First-principles data

According to r²SCAN, an O atom (bonded to 4 Zn; 2.27 Å from the defect) at an O vacancy (charge +2; the missing O was bonded to 4 Zn; nearest metals Zn at 2.2 Å, Zn at 2.2 Å, Zn at 2.3 Å, Zn at 2.6 Å and In at 2.9 Å) in amorphous In-Zn oxide (In:Zn = 1:5) (remark: not checked against measurements; a learned potential made the glass; without the cell's charged background, about 0.2 eV higher per unit of positive charge; with the core hole its sign may differ) has an initial-state O 1s binding-energy shift (relative to its element's mean in the defect-free film) of -0.18 eV and an initial-state O 1s binding-energy shift (relative to the same atom without the defect) of -0.01 eV.
At the r²SCAN level, an O atom (bonded to 1 Ga and 2 Zn; 2.80 Å from the defect) at interstitial H (charge -1; as a hydroxyl; nearest metals Zn at 2.3 Å, Zn at 2.4 Å, Zn at 2.6 Å, Zn at 2.7 Å and Ga at 3.0 Å) in amorphous GaZnO_x (Ga/Zn = 1/2) (remark: not checked against measurements; a learned potential made the glass; metals trap two of the electrons, and in HSE06 such forms are almost never as stable as charge +1; includes a lasting rearrangement of the glass; without the cell's charged background, about 0.2 eV higher per unit of positive charge; with the core hole its sign may differ) shows an initial-state O 1s binding-energy shift (relative to its element's mean in the defect-free film) of -0.16 eV and an initial-state O 1s binding-energy shift (relative to the same atom without the defect) of 0.25 eV.
According to r²SCAN, an O atom (bonded to 3 Ga; 2.23 Å from the defect) at an O vacancy holding one H (charge +1; as H on metal; the missing O was bonded to 1 In and 2 Ga; nearest metals Ga at 1.7 Å, In at 2.1 Å, Ga at 2.3 Å, Ga at 3.2 Å and Ga at 3.4 Å) in amorphous InGaO_x (In/Ga = 1/5) (remark: not checked against measurements; a learned potential made the glass; without the cell's charged background, about 0.2 eV higher per unit of positive charge; with the core hole its sign may differ) has an initial-state O 1s binding-energy shift (relative to its element's mean in the defect-free film) of 1.16 eV and an initial-state O 1s binding-energy shift (relative to the same atom without the defect) of 0.72 eV.
According to r²SCAN, an O atom (bonded to 3 In and 1 Zn; 3.46 Å from the defect) at interstitial H (charge -1; as a hydroxyl; nearest metals In at 2.6 Å, In at 2.8 Å, In at 2.8 Å, In at 2.8 Å and In at 2.8 Å) in amorphous In-Zn oxide (In:Zn = 5:1) (remark: not checked against measurements; a learned potential made the glass; it may ionize in a larger cell; metals trap two of the electrons, and in HSE06 such forms are almost never as stable as charge +1; includes a lasting rearrangement of the glass; without the cell's charged background, about 0.2 eV higher per unit of positive charge; with the core hole its sign may differ) has an initial-state O 1s binding-energy shift (relative to its element's mean in the defect-free film) of -0.27 eV and an initial-state O 1s binding-energy shift (relative to the same atom without the defect) of -0.03 eV.